Computed values

ordered Mg₀.₂₅Hg₀.₇₅Se (I4̄2m, No. 121) by r2SCAN+rVV10 → density 6.93 g/cm³, energy above competing phases 36 meV/atom, cohesive energy 2.38 eV/atom
CsGaS₂-mC16 by DFT (r2SCAN) → density 3.51 g/cm³, energy above competing phases 12 meV/atom, cohesive energy 3.61 eV/atom
monoclinic perovskite BiScO₃ by DFT (r2SCAN) → density 7.28 g/cm³, energy above competing phases 25 meV/atom, cohesive energy 5.51 eV/atom
Hf₄N₃ (R3̄m, No. 166) by DFT (r2SCAN) → density 13.58 g/cm³, cohesive energy 7.44 eV/atom, states at Fermi level 0.295 per eV per atom
Ba₂SiO₄ (Pnma, No. 62) by DFT (r2SCAN) → density 4.65 g/cm³, energy above competing phases 104 meV/atom, cohesive energy 6.01 eV/atom; vs measured: density 5.4 g/cm³
Cd₃SbBr₂Cl (Pm, No. 6) by r2SCAN+rVV10 → density 4.65 g/cm³, energy above competing phases 77 meV/atom, cohesive energy 2.28 eV/atom
CoTi₄Se₈ (C2/m, No. 12) by DFT (r2SCAN) → density 5.51 g/cm³, energy above competing phases -2 meV/atom, cohesive energy 4.56 eV/atom, states at Fermi level 0.35 per eV per atom
AuHg (P6₃/mmc, No. 194) by DFT (r2SCAN) → density 14.38 g/cm³, energy above competing phases -16 meV/atom, cohesive energy 1.97 eV/atom, states at Fermi level 0.22 per eV per atom
AcMg9Ag2 (I41/amd) by DFT (r2SCAN) → density 3.97 g/cm³, energy above competing phases -12 meV/atom, cohesive energy 2.22 eV/atom, states at Fermi level 0.38 per eV per atom
Fe3Se4S2 (Pm) by DFT (r2SCAN) → density 6.52 g/cm³, energy above competing phases 47 meV/atom, cohesive energy 3.68 eV/atom
BaMg2S3 (Immm) by DFT (r2SCAN) → density 3.37 g/cm³, energy above competing phases 23 meV/atom, cohesive energy 4.29 eV/atom
Ti₂Zn₂Al (I4/mmm, No. 139) by DFT (r2SCAN) → density 5.51 g/cm³, energy above competing phases 34 meV/atom, cohesive energy 3.50 eV/atom, states at Fermi level 0.40 per eV per atom
MgCdSeS (P3m1, No. 156) by DFT (r2SCAN) → density 4.00 g/cm³, energy above competing phases 52 meV/atom, cohesive energy 3.23 eV/atom
SrB₂O₄ (Pbcn, No. 60) by DFT (r2SCAN) → density 3.34 g/cm³, energy above competing phases 7 meV/atom, cohesive energy 6.56 eV/atom
Hf2TaMn3 (P-3m1) by DFT (r2SCAN) → density 12.87 g/cm³, energy above competing phases 141 meV/atom, cohesive energy 5.07 eV/atom, states at Fermi level 0.84 per eV per atom
Cd₃In₂S₆ (Cm, No. 8) by r2SCAN+rVV10 → density 4.48 g/cm³, energy above competing phases 63 meV/atom, cohesive energy 3.27 eV/atom
Cr₂P₂O₇ (C2/m, No. 12) by r2SCAN+U → density 3.57 g/cm³, energy above competing phases 45 meV/atom
La₂ZnO₄ (Pnma, No. 62) by DFT (r2SCAN) → density 5.61 g/cm³, energy above competing phases 37 meV/atom, cohesive energy 6.02 eV/atom
ordered Hf₀.₅Ti₀.₅N (P6₃/mmc, No. 194) by DFT (r2SCAN) → density 9.88 g/cm³, energy above competing phases 51 meV/atom, cohesive energy 7.03 eV/atom, states at Fermi level 0.03 per eV per atom
InTe (P63/mmc) by r2SCAN+rVV10 → density 5.60 g/cm³, energy above competing phases -40 meV/atom, cohesive energy 3.01 eV/atom; vs measured: InTe (tetragonal, I4/mcm): density 6.29 g/cm³
YNi₃Si₂ (P6/mmm, No. 191) by DFT (r2SCAN) → density 6.48 g/cm³, energy above competing phases 51 meV/atom, cohesive energy 5.29 eV/atom, states at Fermi level 0.60 per eV per atom
LiYCu₂P₂ (P3̄m1, No. 164) by DFT (r2SCAN) → density 5.27 g/cm³, energy above competing phases -29 meV/atom, cohesive energy 4.29 eV/atom, states at Fermi level 0.05 per eV per atom
CaY₃Se₄ (I4/mmm, No. 139) by r2SCAN+rVV10 → density 5.40 g/cm³, energy above competing phases 14 meV/atom, cohesive energy 5.36 eV/atom, states at Fermi level 0.37 per eV per atom
FeSn3 (Cmce) by DFT (r2SCAN) → density 7.49 g/cm³, energy above competing phases 160 meV/atom, cohesive energy 3.45 eV/atom, states at Fermi level 0.41 per eV per atom
Sc₂TaC₂ (P3̄m1, No. 164) by DFT (r2SCAN) → density 6.79 g/cm³, energy above competing phases -56 meV/atom, cohesive energy 7.01 eV/atom, states at Fermi level 0.29 per eV per atom
PrMo₂Si₂C (P4/mmm, No. 123) by r2SCAN+rVV10 → density 6.90 g/cm³, energy above competing phases -7 meV/atom, states at Fermi level 0.45 per eV per atom
Ta₂NbAu₂ (I4/mmm, No. 139) by DFT (r2SCAN) → density 16.03 g/cm³, energy above competing phases -1 meV/atom, cohesive energy 6.02 eV/atom, states at Fermi level 0.63 per eV per atom
Hg₂SnSiAs₄ (I4̄, No. 82) by DFT (r2SCAN) → density 6.70 g/cm³, energy above competing phases 19 meV/atom, cohesive energy 2.59 eV/atom, states at Fermi level 0.00 per eV per atom
ReOs₃ (Pm3̄m, No. 221) by DFT (r2SCAN) → density 22.11 g/cm³, energy above competing phases 169 meV/atom, cohesive energy 7.90 eV/atom, states at Fermi level 0.75 per eV per atom
Y₂MgAg₃ (P3̄m1, No. 164) by DFT (r2SCAN) → density 6.58 g/cm³, energy above competing phases 13 meV/atom, cohesive energy 3.38 eV/atom, states at Fermi level 0.62 per eV per atom
Li₂CaUF₈ (I4̄, No. 82) by r2SCAN+U → density 4.93 g/cm³, energy above competing phases 4 meV/atom
FeCrTeO₆ (P4₂nm, No. 102) by r2SCAN+U → density 5.76 g/cm³, energy above competing phases 2 meV/atom